At the DFT (PBEsol) level, CSi9 [I-4] shows a lowest Γ-point phonon frequency excluding acoustic modes (imaginary reported as negative) of 179.5 1/cm.

At the DFT (PBE) level, Sr2TiSnO6 [Fm-3m] (-2.4% [110] uniaxial strain) shows a density of 5.649 g/cm3, an average distance from each atom to its closest neighbor of 2.126 Å, a shortest center-to-vertex distance in the O coordination polyhedron of 1.943 Å, a first-shell O bond distance (max.) of 2.071 Å and an average lateral strain of 0.651 %.

At the r2SCAN meta-GGA level, Cu2PF [P-4m2] shows a calculated band-gap energy of 0.00 eV.

At the DFT (PBEsol) level, bcc cadmium metal shows an electronic density of states near the Fermi level (within about 0.2 eV) of 0.402 states/eV per atom.

According to AM05, Mn6GaSn [P-6m2] (spins antiparallel between neighbouring (0001) planes) (remark: doubtful: it includes the strain energy of another functional's geometry) has an energy relative to the FM-initialized state of -62.78 meV per Mn atom.

According to HSE06 hybrid DFT, CaMgCl4 [C2/m] (C2/m configuration, 67% heteroatomic pairs) has a calculated band-gap energy of 6.46 eV.

According to MACE-MPA-0 (machine-learned potential), ordered ScIn0.5Ga0.5O3 [P-6m2] has a compression modulus of 162 GPa.

According to MACE-MPA-0 (machine-learned potential), Bi2MnFeO6 [R3] (+1% biaxial strain in the (0001) plane) has an elastic strain energy of 1.107 meV per atom and a mean in-plane stress (negative in compression) of 1.862 GPa.

At the DFT (PBEsol) level, L12 LuAl3 ((001)-plane biaxial strain: -1%) shows an electronic density of states near the Fermi level (within about 0.2 eV) of 0.334 states/eV per atom, an elastic strain energy of 1.946 meV per atom and a mean in-plane stress (negative in compression) of -1.873 GPa.

According to DFT (PBEsol), a sheet of W2Se3S (+3% uniaxial strain along a shortest lattice vector) has a CBM depth below vacuum of 3.89 eV.

According to DFT (PBEsol), InN [F-43m] (at 3 GPa) has a compression modulus of 139 GPa. As measured, InN (wurtzite, P63mc) at ambient pressure has a bulk modulus of 144 GPa (X-ray diffraction).

At the PET-OMAD-S (machine-learned potential) level, hexagonal lithium zinc antimonide [P63mc] shows a cell volume per atom of 19.7 Å3/atom.

At the MACE-MPA-0 (machine-learned potential) level, MnPtTe2 [P-3m1] (-1.5% [11-20] uniaxial strain) shows a cell volume per atom of 23.8 Å3/atom.

At the DFT (PBE) level, Mg6ZnS7 [R-3m] (-1.5% biaxial strain in the (0001) plane) shows a unit cell dimension a of 3.632 Å, a length of lattice vector c of 63.67 Å, a density of 2.984 g/cm3, an average distance from each atom to its closest neighbor of 2.583 Å, a shortest center-to-vertex distance in the S coordination polyhedron of 2.552 Å and a first-shell S bond distance (max.) of 2.602 Å.

According to DFT (PBEsol), CaHg2As2 [I4/mmm] has a cell volume per atom of 24.8 Å3/atom.

According to PBEsol+D3(BJ), magnesium tin nitride (MgSnN2) [P3m1] has a cell volume per atom of 14.1 Å3/atom.

At the MACE-MPA-0 (machine-learned potential) level, magnesium silicon nitride (MgSiN2) [R3m] shows a lowest Γ-point phonon frequency excluding acoustic modes (imaginary reported as negative) of 179.4 1/cm.

According to DFT (PBE), ordered Hg0.5Zn0.5Te [P3m1] has a lowest Γ-point phonon frequency excluding acoustic modes (imaginary reported as negative) of 24.25 1/cm.

According to PBE0@PBE, ordered Mo0.5W0.5O3 [P4mm] ((001)-plane biaxial strain: -0.8%) has a calculated direct gap E_g,dir of 2.365 eV.

According to DFT (PBEsol), an isolated sheet of tin(IV) sulfide (SnS2) (biaxially strained in plane by +0.75%) (remark: without LO-TO splitting) has a highest phonon wavenumber at q = 0 (without LO–TO splitting) of 352 1/cm.

At the DFT (PBE) level, HfVN2 [Pmmm] shows a net spin moment of 0.00 μB per atom.

At the r2SCAN meta-GGA level, Cr2Sb2Ga2O9 [Pbam] shows a highest spin moment of any atom of 2.830 μ_B.

According to DFT-LDA, ordered AlTe0.5Se0.5 [P-6m2] (shear strain of +3% between the [11-20] and [0001] directions) has a calculated band-gap energy of 0.72 eV.

According to SCAN, simple cubic elemental antimony has a compression modulus of 62 GPa. In the lab, Sb (R-3m) shows a bulk modulus of 38.3 GPa (measurement temperature between 1 and 300 K).